Computed values

formula; symmetry; case; theory; remark; result; experimental value
Cu3AsS4; P-43m, no. 215; -; r²SCAN; -; "lattice constant a 5.258 Å; density 4.498 g/cm³; mean distance to the nearest neighbour 2.273 Å"; Cu3AsS4 (enargite, Pmn21): density = 4.5 g/cm³
MoZrSi2C4; P3m1, no. 156; P3m1 ordering, 40% unlike pairs; r²SCAN; -; "lattice constant a 3.227 Å; lattice constant c 11.07 Å; density 4.848 g/cm³; mean distance to the nearest neighbour 1.949 Å"; -
Hg3ZnS2Se2; Cmm2; -1% uniaxial strain along [100]; r²SCAN; -; "lattice constant a 8.257 Å; lattice constant b 8.418 Å; lattice constant c 5.963 Å; density 7.125 g/cm³; mean distance to the nearest neighbour 2.466 Å; shortest distance from Zn to its first shell of neighbours 2.339 Å"; -
Co7Mn6; R-3m, no. 166; at a pressure of 4 GPa; GGA-PBEsol; doubtful: the cells may be in different spin or electronic states, so their differences needn't come from the stated change; "lattice constant a 4.495 Å; lattice constant c 23.67 Å; density 8.925 g/cm³; mean distance to the nearest neighbour 2.277 Å; shortest distance from Co to its first shell of neighbours 2.230 Å; longest distance from Co to its first shell of neighbours 2.696 Å"; -